Calculated properties

DFT (LDA) predicts that BeCu2Br2Cl2 (Fmm2) (remark: doubtful: it includes the strain energy of another functional's geometry) has an energy of mixing from BeCu2Cl4 and BeCu2Br4 in the I-42m structure of 2.468 meV/atom.